Computed values

formula	space group	theory	theoretical minimum vertical gap between the valence and conduction bands [eV]	theoretical SOC-corrected band gap [eV]	theoretical lowest direct energy gap with spin–orbit effects [eV]
SrCaMgSbAs	Cmc2_1	DFT-HSE06	1.67	1.41	1.55